When GaAl4BAs6 (P3m1, No. 156) is calculated with PBEsol, the lowest optical phonon at the zone centre (negative if imaginary) is 41.80 cm⁻¹.
We ran r2SCAN on Cs2SiH6 (Fm-3m) and found that its formation energy is -0.28 eV per atom.
We ran MACE-MPA-0 (machine-learned potential) on Zr4Si2CN (P-3m1, No. 164) and found that its elastic constant C44 is 114.8 GPa, its Poisson's ratio (Hill average) is 0.255, its longitudinal speed of sound in a polycrystal is 6.741 km/s, its transverse speed of sound in a polycrystal is 3.868 km/s and its elastic Debye temperature is 508.5 K.
When HfPt2Se4Te2 (Cm, No. 8) is calculated with BEEF-vdW, the computed band gap is 0.00 eV.
When CoNi4Al5 (P3m1, No. 156) (at 4 GPa) is calculated with MS1, the density of states within about 0.2 eV of the Fermi level is 0.530 states/eV per atom, the spin polarisation near the Fermi level is -19.90 % and the largest spin moment on one atom is 1.491 μB.
When Zr3B2 (P4/mbm, No. 127) is calculated with rev-vdW-DF2, the density of states within about 0.2 eV of the Fermi level is 1.032 states/eV per atom.
When ZrPd7Pt (Imm2, No. 44) is calculated with PET-OMat-S (machine-learned potential), the shear modulus (Hill average) is 58.75 GPa, the Young's modulus (Hill average) is 158.0 GPa, the Poisson's ratio (Hill average) is 0.345, the longitudinal speed of sound in a polycrystal is 4.540 km/s, the transverse speed of sound in a polycrystal is 2.208 km/s and the elastic Debye temperature is 294.4 K.
We ran TPSS on AuAgIn2 (P3m1, No. 156) (at 4 GPa) and found that its density of states within about 0.2 eV of the Fermi level is 0.331 states/eV per atom.